{"compound": "CdCN2", "space_group": "R-3m, rhombohedral", "system": "vanadium replacing Cd, with 6.25% vanadium", "method": "DFT-HSE06", "theoretical largest energy gap near the Fermi level [eV]": 2.426, "theoretical highest occupied to lowest unoccupied eigenvalue gap [eV]": 2.426, "total magnetization of the cell [μB]": 3, "maximum atom-resolved spin moment [μB]": 2.477}